First-principles data

[r2SCAN+D3(BJ)] AlB3N3P (Imm2, #44): density of states within about 0.4 eV of the Fermi energy = 0.162 states/eV per atom
[DFT-r2SCAN] WSi (tungsten silicide) (P4/nmm, #129): density of states within about 0.4 eV of the Fermi energy = 0.263 states/eV per atom
[DFT (LDA)] Ti3Te5 (titanium telluride) (P-1, #2), sulfur-for-tellurium substitution (site 4 of 5), 1 of 20 replaced: density of states within about 0.4 eV of the Fermi energy = 0.744 states/eV per atom
[DFT (LDA)] CaY2In9 (P4/mmm), neutral O interstitial, 24-atom cell: density of states within about 0.4 eV of the Fermi energy = 0.432 states/eV per atom
[r2SCAN+rVV10] Pt-Au compound PtAu (P4/nmm, #129), neutral platinum vacancy, supercell of 36 atoms: density of states within about 0.4 eV of the Fermi energy = 0.782 states/eV per atom
[DFT-HSE06] Ti2Pd9Ge (titanium palladium germanide) (P4/mmm, #123), neutral germanium vacancy, supercell of 48 atoms: density of states within about 0.4 eV of the Fermi energy = 0.235 states/eV per atom
[DFT-HSE06] Fe3Al2Si (iron aluminum silicide) (P63/mmc, #194): density of states within about 0.4 eV of the Fermi energy = 0.273 states/eV per atom, spin polarization ratio near the Fermi energy = -9.58 %, maximum spin magnetic moment on a single atom = 2.352 μ_B
[DFT-HSE06] TiTe4 (titanium telluride) (P4/mcc, #124): density of states within about 0.4 eV of the Fermi energy = 0.189 states/eV per atom
[SCAN] Sr2Au4InSi3 (strontium gold indium silicide) (P-4m2, #115): density of states within about 0.4 eV of the Fermi energy = 0.367 states/eV per atom
[DFT (LDA)] La-Ru-Zn compound La2RuZn3 (R-3m, #166): density of states within about 0.4 eV of the Fermi energy = 0.791 states/eV per atom
[rVV10] TaW3Se8 (Imm2), As substituting for Se (site 4 of 4), 1 in 16: density of states within about 0.4 eV of the Fermi energy = 0.339 states/eV per atom
[DFT (LDA)] Cr4GeSe8 (F-43m, #216): density of states within about 0.4 eV of the Fermi energy = 0.342 states/eV per atom, spin polarization ratio near the Fermi energy = 67.92 %, maximum spin magnetic moment on a single atom = 3.199 μ_B
[r2SCAN+rVV10] karelianite (V2O3), indium-for-vanadium substitution, 1 of 16 replaced: density of states within about 0.4 eV of the Fermi energy = 0.435 states/eV per atom, spin polarization ratio near the Fermi energy = 99.36 %, net spin magnetisation per cell = 30 μ_B, maximum spin magnetic moment on a single atom = 1.702 μ_B
[AM05] Sc6Sn2O (P-3m1): density of states within about 0.4 eV of the Fermi energy = 1.097 states/eV per atom
[r2SCAN-L] Sr-Ag-In compound SrAgIn (P31m, #157): density of states within about 0.4 eV of the Fermi energy = 0.588 states/eV per atom
[r2SCAN+rVV10] Mg-Y-Au compound MgYAu2 (Fm-3m, #225), indium-for-gold substitution, 1 of 16 replaced: density of states within about 0.4 eV of the Fermi energy = 0.478 states/eV per atom